DFT results

1. cubic LaOF (F-43m, cubic): DFT-r2SCAN volumetric mass density 6.09 g/cc, atomization energy per atom 6.66 eV atom⁻¹ [measured: LaOF (CaF2 type, Fm-3m): density = 6 g/cm³ (X-ray density from lattice constants, X-ray diffraction)]
2. orthorhombic BeB4 (Immm, orthorhombic), ISPIN = 1: DFT-r2SCAN volumetric mass density 2.43 g/cc, atomization energy per atom 5.46 eV atom⁻¹, total DOS at the Fermi energy 0.173 per eV per atom [measured: BeB4 (tetragonal): density = 2.57 g/cm³ (300 K, pycnometric)]
3. orthorhombic Na5C4S2 (Immm, orthorhombic): DFT-r2SCAN volumetric mass density 1.97 g/cc, decomposition energy (negative if stable) 49 meV atom⁻¹, atomization energy per atom 4.45 eV atom⁻¹, total DOS at the Fermi energy 0.13 per eV per atom
4. trigonal Mo4N2H (P-3m1, trigonal): DFT-r2SCAN volumetric mass density 9.36 g/cc, decomposition energy (negative if stable) 8 meV atom⁻¹, atomization energy per atom 5.27 eV atom⁻¹, total DOS at the Fermi energy 0.35 per eV per atom
5. orthorhombic HgCs2SiSe4 (Fddd, orthorhombic): DFT-r2SCAN volumetric mass density 4.61 g/cc, atomization energy per atom 3.03 eV atom⁻¹
6. rhombohedral Cs4Sr4As3O12B (R3, rhombohedral): DFT-r2SCAN volumetric mass density 4.14 g/cc, decomposition energy (negative if stable) 25 meV atom⁻¹, atomization energy per atom 4.76 eV atom⁻¹
7. In4S3 (C2/m): DFT-r2SCAN volumetric mass density 4.03 g/cc, atomization energy per atom 3.20 eV atom⁻¹
8. Sr3Au2Al2O5 (I213): DFT-r2SCAN volumetric mass density 6.12 g/cc, decomposition energy (negative if stable) 85 meV atom⁻¹, atomization energy per atom 5.36 eV atom⁻¹
9. CuFeSe2 (I-42d): DFT-r2SCAN volumetric mass density 5.45 g/cc, decomposition energy (negative if stable) 29 meV atom⁻¹, atomization energy per atom 3.76 eV atom⁻¹ [measured: density = 5.45 g/cm³ (eskebornite, X-ray density)]
10. triclinic Mo2Bi6TeO18 (P-1, triclinic), ISPIN = 1: DFT-r2SCAN volumetric mass density 8.60 g/cc, atomization energy per atom 4.45 eV atom⁻¹
11. orthorhombic HfEr2S5 (Pbam, orthorhombic): r²SCAN+rVV10 volumetric mass density 6.93 g/cc, decomposition energy (negative if stable) 52 meV atom⁻¹
12. hexagonal Re2W4C5 (P6_3/mmc, hexagonal), ISPIN = 1: DFT-r2SCAN volumetric mass density 16.44 g/cc, atomization energy per atom 7.87 eV atom⁻¹, total DOS at the Fermi energy 0.198 per eV per atom